Calculated properties

revTPSS predicts that γ-P3N5 [Imm2] (+1.2% biaxial strain in the (001) plane) has an electron effective mass m* of 0.76 mₑ.

DFT-PBEsol predicts that rhombohedral TiZnLa2O6 [R-3] (-3% biaxial strain in the (0001) plane, other dimensions held) (remark: doubtful) has an electron effective mass m* of 3.04 mₑ.